DFT results

TaNbGe4 in C2/m
functional: PET-OMat-S (machine-learned potential)
frequency of the lowest Γ-point optical mode (negative values denote imaginary frequencies): 116.6 cm-1

Ag6InSb in P-6m2, #187, Ag-site Cd (CdAg) (site 1 of 2), 1 in 18
functional: SOGGA
remark: doubtful
substitutional energy: 0.10 eV

Sc8Ta in I4/mmm, #139, neutral interstitial H (H_i), 27-atom cell
functional: r²SCAN+SOC
DOS near E_F (about ±0.4 eV): 1.359 states/eV per atom

Ir2In5, (001)-oriented film, about 11 Å thick
functional: DFT-PBEsol
lattice constant a: 5.245 Å
cell length b: 14.21 Å
mean nearest-neighbor separation: 2.642 Å
separation of the outermost nuclei along the surface normal: 10.88 Å

Zr2TiSn2Se10 in C2/m, #12, neutral Se vacancy (VSe) (next to 1 Ti and 2 Zr), 30-atom cell, from the pure elements
functional: DFT (LDA)
formation energy: 2.43 eV

MgYCuP2 in P3m1, #156
functional: DFT-HSE06
lattice constant a: 4.039 Å
unit-cell edge length c: 6.715 Å
crystal density: 4.178 g/cm^3
mean nearest-neighbor separation: 2.532 Å
shortest interatomic distance: 2.427 Å

Fe2Al3Si in Fd-3m, #227
functional: mTASK
DOS near E_F (about ±0.4 eV): 0.473 states/eV per atom

Hf2Pt3Se5Te5 in Cm, #8, Se-site As (AsSe) (site 1 of 5), 1 in 10
functional: rVV10
remark: doubtful: it relaxed to a cell whose proportions differ from the given one's by over 8%
substitutional energy: 0.07 eV

damiaoite (PtIn2), In-site Ta (TaIn), 6.25% Ta
functional: DFT-r2SCAN
remark: doubtful: the k-mesh, or the interpolation on it, may be too coarse
DOS near E_F (about ±0.4 eV): 0.460 states/eV per atom

Zr3TiN4 in I4/mmm
functional: DFT (LDA)
DOS near E_F (about ±0.4 eV): 0.399 states/eV per atom

Sn2GeSi5 in Cmm2, #35, neutral Ge vacancy (VGe), 32-atom cell
functional: DFT-PBEsol
remark: doubtful: the moment doesn't fit the electron count, so bands are partly filled on this k-mesh
net magnetic moment of the simulation cell (spin only): 0.649 μ_B
largest atomic spin magnetic moment: 0.052 μ_B

PdNi2Al3(1 1 0) surface in P4/mmm, #123, 8.2 Å film
functional: DFT-HSE06
remark: doubtful
DOS near E_F (about ±0.2 eV): 0.320 states/eV per atom

Sc4AsS4 in I4/m, #87
functional: DFT-PBEsol
DOS near E_F (about ±0.4 eV): 0.288 states/eV per atom

LaZn2In in Pmma
functional: DFT-PBEsol
DOS near E_F (about ±0.2 eV): 0.388 states/eV per atom

In3Al2Sb5(11-20) surface in R3m, #160, 9.0 Å film
functional: DFT-r2SCAN
conduction band minimum below the vacuum level: 3.88 eV

L10 manganese aluminum, Mn-site Lu (LuMn), 1 in 16
functional: DFT-r2SCAN
remark: doubtful
net magnetic moment of the simulation cell (spin only): 42.08 μ_B

Hf3Ge2 in P4/mbm, #127
functional: DFT (LDA)
DOS near E_F (about ±0.4 eV): 0.677 states/eV per atom

Mn8CoNi3Al4 in P-43m
functional: PET-OMat-S (machine-learned potential)
elastic Debye temperature θ_D: 487.0 K

CoNiCu2(11-20) surface in P3m1, #156, 3.7 Å film
functional: DFT-HSE06
magnetic moment: 0.71 μB/atom

Au2AgIn(1 0 0) surface in I-4m2, #119, 4.1 Å film
functional: DFT-HSE06
remark: doubtful
DOS near E_F (about ±0.2 eV): 0.197 states/eV per atom

CaCoSb2, (101)-oriented film, about 8 Å thick (on the ordered crystal's own axes), with Bi for the outermost Sb
functional: DFT-PBEsol
electron work function: 4.11 eV

ceria (CeO2) in Fm-3m, (311) surface, 9.8 Å film
functional: r²SCAN+D4
conduction band minimum below the vacuum level: 3.33 eV
experiment: CeO2 (Fm-3m): electron affinity = 4 eV (from conduction band minimum versus vacuum)

Ti2Ru3Ni2Al3(1 1 0) surface in C2/m, #12, 8.0 Å film
functional: DFT-PBEsol
DOS near E_F (about ±0.2 eV): 0.541 states/eV per atom

HfNbSn2S8 in P3m1, #156, Sn-site vanadium (site 2 of 2), 1 in 6
functional: rVV10
remark: doubtful
spin polarisation of the electronic states near the Fermi level: 4.12 %
net magnetic moment of the simulation cell (spin only): 1.881 μ_B